| crystal | space group | case | theory | remark | result | experiment |
|---|---|---|---|---|---|---|
| Zr6RuSi2 | P-62m | - | hybrid DFT (HSE06) | - | ΔE_f -0.63 eV/atom | - |
| tetragonal Ga5PtRh4 | #123 | (101) face, film thickness 8.6 Å | hybrid DFT (HSE06) | - | calculated energy gap 0.00 eV | - |
| rhombohedral AuBa2P | #160 | (11-20) face, film thickness 9.1 Å | DFT (r2SCAN) | - | EA 1.94 eV | - |
| tetragonal NaBiTi2O6 (NBT) | #99 | neutral vacant O site (4-fold site), 30-atom simulation cell, with respect to the elemental phases | DFT-PBEsol | - | defect formation energy 4.31 eV | - |
| monoclinic Ga9Ir2 | #7 | - | DFT-PBEsol | - | density of states N(E) averaged over approximately E_F ± 0.4 eV 0.227 states/eV per atom | - |
| tetragonal CrMo4Nb | #123 | - | MACE-MPA-0 (machine-learned potential) | - | C44 76.00 GPa; ν (Hill average) 0.340; v_L (polycrystal) 6.746 km s⁻¹; polycrystalline transverse sound velocity 3.320 km s⁻¹; Θ_D (elastic) 445.1 K | - |
| Ba2IrCuS4O2 | C2/m | - | DFT (r2SCAN) | doubtful: it includes the strain energy of another functional's geometry | ΔE_f -1.23 eV/atom | - |
| RaMg2S3 | Immm | (010) surface, 10.4 Å film | HISS | - | VBM depth below vacuum 5.83 eV | - |
| tetragonal In2TiZn | #123 | - | WC | - | density of states N(E) averaged over approximately E_F ± 0.4 eV 0.403 states/eV per atom | - |
| tetragonal GeHgTe4Tl2 | #121 | (001) face, film thickness 10.5 Å | r2SCAN+SOC | doubtful: it includes the strain energy of another functional's geometry | surface formation energy 0.51 J m⁻² | - |
| tetragonal BaGe3Mg4 | #123 | neutral Ge interstitial, 32-atom simulation cell, with respect to the elemental phases | hybrid DFT (HSE06) | doubtful: it includes the strain energy of another functional's geometry | defect formation energy 1.48 eV | - |
| monoclinic Sb2S3 (antimony(III) sulfide) | #14 | two-dimensional structure, 1-layer slab | DFT (LDA) | - | calculated energy gap 2.01 eV | bulk Sb2S3 (stibnite, Pnma): band gap 1.72 eV |